Calculated properties

## amorphous SiO$_{2}$ with 4.1 OH/nm², reaction O-H* + O-PCl2* → (O)2PCl* + HCl (later ligand exchange; following O-H* + PCl3 → O-PCl2* + HCl; the grafted P is bonded to one O of the surface), 1.45 nm² supercell
transition-state theory on RPBE//r2SCAN+rVV10 results
remark: r2SCAN+rVV10 missed its lab check on barriers; one patch of a glass that a learned potential made
common logarithm of the reaction rate constant over the barrier (s⁻¹) at T = 100 °C: -0.3
common logarithm of the reaction rate constant over the barrier (s⁻¹) at T = 200 °C: 2.3
common logarithm of the reaction rate constant over the barrier (s⁻¹) at T = 300 °C: 4.0
common logarithm of the reaction rate constant over the barrier (s⁻¹) at T = 400 °C: 5.2

## clean Ge(111)-2×2 with adatoms, reaction Ga(CH3)3(g) → Ga(CH3)2* + CH3* (dissociative adsorption; Ga(CH3)2 goes to the Ge rest atom and CH3 to the Ge adatom) at an adatom and the nearest rest atom (bare Ge and bare Ge), 1.66 nm² cell
transition-state theory on r2SCAN+rVV10 results
remark: this method missed its lab check on barriers
log k (base 10, s⁻¹) referenced to the adsorbed state, T = 300 °C: 9.7
log k (base 10, s⁻¹) referenced to the adsorbed state, T = 400 °C: 10.2
log k (base 10, s⁻¹) referenced to the adsorbed state, T = 500 °C: 10.5

## otherwise H-covered Si(001)-2×1, reaction P(SiH3)3(g) → P(SiH3)2* + SiH3* (dissociative adsorption) at neighbouring atoms of two dimers in one row (bare Si and bare Si), 2.36 nm² cell
transition-state theory on HSE06-D3(BJ)//r2SCAN+rVV10 results
remark: r2SCAN+rVV10 missed its lab check on barriers; a lower path may exist
log k (base 10, s⁻¹) referenced to the adsorbed state, T = 400 °C: 11.9
log k (base 10, s⁻¹) referenced to the adsorbed state, T = 600 °C: 12.1
log k (base 10, s⁻¹) referenced to the adsorbed state, T = 800 °C: 12.2
log k (base 10, s⁻¹) referenced to the adsorbed state, T = 1000 °C: 12.2